[PBEsol ΔSCF on r2SCAN+rVV10 geometries] hydroxylated monoclinic HfO2(-111), with 2.3 terminal OH and 2.3 bridging OH per nm², Hf atom (in Br3Hf; bonded to 3 Br, and to 3 O of the surface) of the adsorbed product of the step O-H* + HfBr4 → O-HfBr3* + HBr, coverage 0.76 per nm² (remark: not checked against measurements; the product may have lower forms; less sure for a transition metal in a compound): ΔE_B(Hf 4f7/2) relative to Hf bound to 4 Br in HfBr4(g) = -2.06 eV